formula	space group	theory	magnetization M [μ_B/atom]
tetragonal intermetallic TiNiPt5	P4/mmm	AM05	0.17
orthorhombic intermetallic Lu2MnCo2	Immm	HISS	1.43